{"compound": "bare Mo(110)", "system": "reaction [C6H5N]H* + MoO2Br2 → [C6H5N]MoO2Br* + HBr at a full inhibitor layer of aniline (bound by aniline → C6H6N* + ½ H2; 2.6 per nm²), 1.54 nm² cell, gas at 10 Pa", "method": "transition-state theory on rev-vdW-DF2//r2SCAN+rVV10", "remark": "not checked against measurements; with estimated vibrations", "log10 of the net rate per site in s⁻¹, ignoring competing reactions (250 °C)": -7.7, "log10 of the net rate per site in s⁻¹, ignoring competing reactions (400 °C)": -6.3, "log10 of the net rate per site in s⁻¹, ignoring competing reactions (550 °C)": -5.3}